r2SCAN + T-matrix and Boltzmann transport gives an As(Ga) center in indium gallium zinc oxide (ZnInGaO4) [R3m, no. 160] (charge-neutral defect, ordered configuration, averaged over crystal directions) (remark: this method missed its lab check; the real, disordered material conducts heat much less well; rough, as an atom is too loosely held to be harmonic) a defect concentration for a 10% reduction in lattice thermal conductivity at room temperature of 1.3e+19 cm^-3 and a defect concentration for a 50% reduction in lattice thermal conductivity at room temperature of 3.3e+20 cm^-3. HSE06 (partly with r2SCAN force constants) + T-matrix and Boltzmann transport gives a Te(P) center in zinc-blende indium phosphide [F-43m, no. 216] (defects of charge +1, ignoring scattering from mobile carriers) (remark: the same calculation in r2SCAN missed its lab check on dopants that give free carriers; the defect's scattering is probably a little low) a defect concentration for a 10% reduction in lattice thermal conductivity at room temperature of 1.6e+18 cm^-3 and a defect concentration for a 50% reduction in lattice thermal conductivity at room temperature of 4.4e+19 cm^-3. r2SCAN + T-matrix and Boltzmann transport predicts that a Si(O) center in corundum (alumina) (Si shifted off its lattice site (interstitial-like, adjacent vacancy), net defect charge +4, no phonon scattering by carriers, direction-averaged) (remark: this method missed its lab check on dopants that give free carriers; the defect's scattering is probably a little low) has a defect concentration for a 10% reduction in lattice thermal conductivity at room temperature of 1.5e+19 cm^-3 and a defect concentration for a 50% reduction in lattice thermal conductivity at room temperature of 2.2e+20 cm^-3. r2SCAN + T-matrix and Boltzmann transport gives interstitial P in wurtzite AlN [P63mc] (charge -1, no free-carrier scattering, averaged over directions) (remark: this method missed its lab check on dopants that give free carriers; the defect's scattering is probably a little low) a defect concentration for a 10% reduction in lattice thermal conductivity at room temperature of 1.5e+18 cm^-3 and a defect concentration for a 50% reduction in lattice thermal conductivity at room temperature of 2.3e+19 cm^-3. HSE06 (partly with r2SCAN force constants) + T-matrix and Boltzmann transport predicts that a Ta(Ga) center in wurtzite gallium nitride (q = +2, without phonon-carrier scattering, orientational average) (remark: the same calculation in r2SCAN missed its lab check on dopants that give free carriers; the defect's scattering is probably a little low; from a small supercell, whose images affect the defect strongly) has a defect concentration for a 10% reduction in lattice thermal conductivity at room temperature of 5e+18 cm^-3 and a defect concentration for a 50% reduction in lattice thermal conductivity at room temperature of 6.8e+19 cm^-3. PBEsol (partly with r2SCAN force constants) + T-matrix and Boltzmann transport gives a P(Be) center in wurtzite beryllium oxide (q = +3, without phonon-carrier scattering, orientational average) (remark: the same calculation in r2SCAN missed its lab check on dopants that give free carriers; the defect's scattering is probably a little low; from a small supercell, whose images affect the defect strongly; the force constants are rough) a defect concentration for a 10% reduction in lattice thermal conductivity at room temperature of 5e+18 cm^-3 and a defect concentration for a 50% reduction in lattice thermal conductivity at room temperature of 6e+19 cm^-3. HSE06 (partly with r2SCAN force constants) + T-matrix and Boltzmann transport gives a La(B) center in cubic boron phosphide (neutral, La relaxed off-center) (remark: the same calculation in r2SCAN missed its lab check; from a small supercell, whose images affect the defect strongly; rough, as an atom is too loosely held to be harmonic; the force constants are rough) a defect concentration for a 10% reduction in lattice thermal conductivity at room temperature of 1.2e+18 cm^-3 and a defect concentration for a 50% reduction in lattice thermal conductivity at room temperature of 1.6e+19 cm^-3. HSE06 (partly with r2SCAN force constants) + T-matrix and Boltzmann transport gives a W(C) center in beta-silicon carbide (q = +2, W relaxed off-site, no electron–phonon scattering) (remark: the same calculation in r2SCAN missed its lab check on dopants that give free carriers; the defect's scattering is probably a little low; may not be converged in the phonon mesh; from a small supercell, whose images affect the defect strongly) a defect concentration for a 10% reduction in lattice thermal conductivity at room temperature of 1e+18 cm^-3 and a defect concentration for a 50% reduction in lattice thermal conductivity at room temperature of 2.1e+19 cm^-3.